Simulation summary

PBEsol on HSE06 geometries run on nitrided SiO2 on the (0001) and (000-1) faces of 4H-SiC, interstitial H (charge -1; 0.7 Å into the amorphous SiO2 from the interface at the Si face (0001) of 4H-SiC; nearest its centre are H at 0.0 Å, Si at 1.5 Å and H at 2.0 Å) in a stack (remark: atoms' shifts narrowly missed their lab check; one small model of the interface) finished: defect-induced initial-state Si 2p core-level shift for one atom 1.5 Å from the defect center = -0.82 eV, initial-state contribution to the defect-induced C 1s binding-energy shift ΔE_B, averaged over 2 atoms at a distance of 2.7 Å from the defect center = -0.63 eV, defect-induced C 1s BE shift without final-state effects (one atom 2.8 Å from the defect center, lower signed value of the 2 site types there) = -1.26 eV, defect-induced C 1s XPS binding energy shift in the initial-state approximation for the one atom of the higher-valued of 2 types located 2.8 Å from the center of the defect = 0.35 eV, defect-induced initial-state O 1s core-level shift for one atom 3.0 Å from the defect center = -0.32 eV, defect-induced initial-state O 1s core-level shift for one atom 3.1 Å from the defect center = -0.41 eV
PBEsol on HSE06 geometries run on SiO2/relaxed Si0.75Ge0.25(001), Ge dangling bond (backed by two Si and one Ge) (charge +1; 1.8 Å into the Si0.75Ge0.25 from the interface; nearest its centre are Ge at 0.0 Å, Si at 2.3 Å and Ge at 2.4 Å) in a stack (remark: atoms' shifts narrowly missed their lab check; one small model of the interface; the alloy is an ordered stand-in) finished: defect-induced initial-state Si 2p core-level shift for one atom 3.8 Å from the defect center = 0.39 eV, defect-induced initial-state Si 2p binding-energy shift averaged over 2 atoms 3.9 Å from the defect center (lower-valued of 2 site types at that distance) = 0.33 eV, defect-induced Si 2p XPS binding energy shift in the initial-state approximation for the one atom of the higher-valued of 2 types located 3.9 Å from the center of the defect = 0.42 eV, defect-induced initial-state O 1s core-level shift for one atom 4.0 Å from the defect center = 0.23 eV
PBEsol on HSE06 geometries run on (001)Si/SiO2 structure (model no. 3), regular Si-Si bond with added O (charge 0; 1.5 Å into the Si from the interface; nearest its centre are O at 0.4 Å, Si at 1.5 Å and Si at 1.5 Å) in a stack (remark: atoms' shifts narrowly missed their lab check; one small model of the interface) finished: defect-induced Si 2p BE shift without final-state effects (one atom 1.5 Å from the defect center, lower signed value of the 2 site types there) = 0.43 eV, defect-induced Si 2p XPS binding energy shift in the initial-state approximation for the one atom of the higher-valued of 2 types located 1.5 Å from the center of the defect = 0.57 eV, defect-induced initial-state O 1s core-level shift for one atom 2.3 Å from the defect center = 0.11 eV, defect-induced O 1s BE shift without final-state effects (one atom 2.4 Å from the defect center, lower signed value of the 2 site types there) = -0.03 eV, defect-induced O 1s XPS binding energy shift in the initial-state approximation for the one atom of the higher-valued of 2 types located 2.4 Å from the center of the defect = 0.07 eV, defect-induced initial-state Si 2p core-level shift for one atom 3.2 Å from the defect center = -0.05 eV
PBEsol on HSE06 geometries run on (001)-oriented monoclinic HfO2 on amorphous SiO2, interstitial H (charge -1; 4.7 Å into the amorphous SiO2 from the interface; nearest its centre are H at 0.0 Å, Si at 1.5 Å and O at 2.2 Å) in a stack (remark: atoms' shifts narrowly missed their lab check; one small model of the interface) finished: defect-induced initial-state Si 2p core-level shift for one atom 1.5 Å from the defect center = -1.87 eV, defect-induced initial-state O 1s core-level shift for one atom 2.2 Å from the defect center = -2.35 eV, defect-induced initial-state O 1s core-level shift for one atom 2.3 Å from the defect center = -2.31 eV, defect-induced initial-state O 1s core-level shift for one atom 2.6 Å from the defect center = -0.56 eV, defect-induced initial-state O 1s core-level shift for one atom 2.7 Å from the defect center = -0.52 eV, defect-induced O 1s BE shift without final-state effects (one atom 2.8 Å from the defect center, lower signed value of the 2 site types there) = -1.67 eV
PBEsol on HSE06 geometries run on HfSiO4 on Si(001), Si dangling bond (backed by two Si and one O) (charge -1; 0.3 Å into the Si from the interface; nearest its centre are Si at 0.0 Å, O at 1.8 Å and Si at 2.4 Å) in a stack (remark: atoms' shifts narrowly missed their lab check; one small model of the interface) finished: defect-induced initial-state Si 2p core-level shift for one atom 0.0 Å from the defect center = -0.83 eV, defect-induced initial-state O 1s core-level shift for one atom 1.8 Å from the defect center = -0.25 eV, initial-state contribution to the defect-induced Si 2p binding-energy shift ΔE_B, averaged over 2 atoms at a distance of 2.4 Å from the defect center = -0.35 eV, defect-induced initial-state O 1s core-level shift for one atom 2.9 Å from the defect center = -0.19 eV, defect-induced initial-state Si 2p core-level shift for one atom 3.2 Å from the defect center = -0.26 eV, defect-induced initial-state O 1s core-level shift for one atom 3.5 Å from the defect center = -0.24 eV
PBEsol on HSE06 geometries run on HfO2/SiO2 on Si0.75Ge0.25(001) strained to Si, interstitial H (charge +1; 1.4 Å into the amorphous SiO2 from the Si0.75Ge0.25/SiO2 interface at the channel's lower face; nearest its centre are H at 0.0 Å, Si at 1.5 Å and H at 2.4 Å) in a stack (remark: atoms' shifts narrowly missed their lab check; one small model of the interface; the alloy is an ordered stand-in; not converged with the cell's size) finished: defect-induced initial-state Si 2p core-level shift for one atom 1.5 Å from the defect center = 0.15 eV, defect-induced initial-state O 1s core-level shift for one atom 2.6 Å from the defect center = 0.34 eV, defect-induced initial-state O 1s core-level shift for one atom 2.9 Å from the defect center = 0.09 eV, defect-induced initial-state O 1s core-level shift for one atom 3.1 Å from the defect center = -0.05 eV, defect-induced initial-state Ge 2p core-level shift for one atom 3.2 Å from the defect center = 0.22 eV, defect-induced initial-state O 1s core-level shift for one atom 3.2 Å from the defect center = 0.05 eV
PBEsol on HSE06 geometries run on Si4O5N2/Si(001), Si dangling bond (backed by three Si, a model of the Pb1 centre) with added F (charge 0; 0.4 Å into the Si from the interface; nearest its centre are F at 0.8 Å, Si at 0.8 Å and Si at 2.6 Å) in a stack (remark: atoms' shifts narrowly missed their lab check; one small model of the interface) finished: defect-induced initial-state Si 2p core-level shift for one atom 0.8 Å from the defect center = 0.86 eV, defect-induced initial-state Si 2p core-level shift for one atom 2.6 Å from the defect center = 0.02 eV, defect-induced initial-state Si 2p core-level shift for one atom 2.7 Å from the defect center = -0.06 eV, defect-induced initial-state O 1s core-level shift for one atom 2.8 Å from the defect center = -0.07 eV, defect-induced initial-state Si 2p core-level shift for one atom 2.8 Å from the defect center = 0.01 eV, defect-induced initial-state O 1s core-level shift for one atom 3.1 Å from the defect center = 0.05 eV
PBEsol on HSE06 geometries run on Hf0.5Zr0.5O2/SiO2/(001) Si heterostructure, Si dangling bond (backed by three Si) (charge 0; spin moment 1 μB; 0.6 Å into the Si from the Si/SiO2 interface at the channel's upper face; nearest its centre are Si at 0.0 Å, Si at 2.3 Å and Si at 2.4 Å) in a stack (remark: atoms' shifts narrowly missed their lab check; one small model of the interface) finished: defect-induced initial-state Si 2p core-level shift for one atom 3.7 Å from the defect center = 0.01 eV, defect-induced initial-state Si 2p core-level shift for one atom 3.8 Å from the defect center = 0.01 eV, defect-induced initial-state Si 2p core-level shift for one atom 3.9 Å from the defect center = 0.02 eV, defect-induced initial-state O 1s core-level shift for one atom 4.0 Å from the defect center = 0.01 eV, initial-state contribution to the defect-induced Si 2p binding-energy shift ΔE_B, averaged over 4 atoms at a distance of 4.1 Å from the defect center = 0.01 eV, defect-induced initial-state O 1s core-level shift for one atom 4.2 Å from the defect center = 0.01 eV